Simulation summary

At the r2SCAN+rVV10 level, a surface O atom (bonded to Ti, and to Ti of the adsorbate; 0.1 Å above the adsorbate-free surface's top heavy atom; one of 2 alike) beside the adsorbed product of the step (O)2Ti(NMe2)2* + H2O → (O)2Ti(NMe2)(OH)* + HNMe2 (earlier: Ti(NMe2)4 binds at O-H and loses NMe2 as HNMe2, then the grafted group loses NMe2 as HNMe2 to another O-H) on hydroxylated (001) surface of anatase TiO₂ with 4.7 terminal OH groups per nm² (areal coverage of 0.78 per square nanometer) (remark: the real surface's full reconstruction is left out; one NMe2 had taken a further hydrogen beforehand, which the equation doesn't show; the product may have lower forms) shows a d_O-Ti of 1.84 angstrom and a surface–adsorbate O–Ti bond length of 1.76 angstrom.